Calculations on Mo in Im-3m (in tension along [221], other stresses relaxed) with DFT (r2SCAN) (remark: past the first instability in r2SCAN) yield an energy relative to the unstrained structure at 22.5% tensile strain of 418.5 meV/atom, an energy relative to the unstrained structure at 25% tensile strain of 491.7 meV/atom and an energy relative to the unstrained structure at 27.5% tensile strain of 563.5 meV/atom.
Calculations on a free-standing (100) film of 8 cation layers cut from tetragonal (P42/nmc) HfO2 (indexed on a 3.6 × 3.6 × 5.2 Å cell, with 1 × (3 O replaced by 2 N) on each face per 37 Å² cell) with PBEsol on r²SCAN+rVV10 geometries (remark: not checked against measurements) yield an E$_{rel}$ of the parent crystal (reference: bulk monoclinic P21/c) of 134.8 meV per cation.
With r²SCAN+rVV10, we obtain for the reaction O-H* + Ru(acac)3 → O-Ru(acac)2* + Hacac (Ru(acac)3 = tris(acetylacetonato)ruthenium) at a full inhibitor layer of acetic acid (bound by AcOH + OH* → C2H3O2* + H2O; 3.4 per nm²) on amorphous SiO$_{2}$ surface with an OH density of 4.1 nm⁻² (1.45 nm² of surface per supercell) (remark: not checked against measurements; an unconfirmed saddle; crowded by its periodic images; one patch of a glass that a learned potential made; the slab has a lower form) an activation barrier relative to the adsorbed state of 2.39 eV.
With hybrid DFT (HSE06), we obtain for an interstitial hafnium atom ($\mathrm{Hf_{i}}$) in diamond cubic Si (charge 0, spin 1, about C3v symmetry, nucleus: Si with 4 Si at 2.33 to 2.48 Å and 1 Hf at 2.82 Å, 2.82 Å from the atom with the most spin, mean of 3 alike) (remark: the ground state is unsure; sensitive to the k-mesh) a N↑ − N↓ in the atom's Voronoi cell of 0.072 electrons, a p-projected spin magnetization within the atom's PAW sphere of 0.012 electrons and an atomic d spin population ρ$_{d}$ (PAW sphere) of 0.003 electrons.